Q: What does r²SCAN+rVV10 give for the reaction N-H* + SiMe3(NMe2) → N-SiMe3* + HNMe2 (first ligand exchange) on β-Si3N4(0001) terminated with 6.0 NH2 and 6.0 NH groups per nm² (in-plane supercell area 1.50 nm²) (remark: not checked against measurements)?
A: The adsorption energy before reaction (negative if bound) is -0.52 eV, the reaction energy from separated reactants to separated products is -0.38 eV, the reaction energy excluding product desorption (separated reactants to adsorbed products) is -0.72 eV and the desorption energy of the gas-phase product is 0.34 eV.

Q: What does RPBE//r²SCAN+rVV10 give for the etch step (*Ge)SiH2F + H2O(g) → *GeH + SiH2F(OH)(g) (H2O breaking the last Si-Ge back bond) on (111) surface of germanium with every outermost atom terminated by a single hydrogen atom (A_cell = 1.25 nm²) (remark: not checked against measurements)?
A: The reactant adsorption energy (negative if bound) is 0.11 eV, the reaction energy from separated reactants to separated products is -0.78 eV, the final-state energy relative to the separated reactants (products still adsorbed) is -0.65 eV and the desorption energy E_des of the volatile product is -0.13 eV.